formula	space group	system	functional	density of states within about 0.2 eV of the Fermi level [states/eV per atom]
Ni3PdGeSi3	Pm, monoclinic	under biaxial strain of +2% in the (100) plane	WC	0.317
CdIn2	I4/mmm, tetragonal	-	SCAN	0.397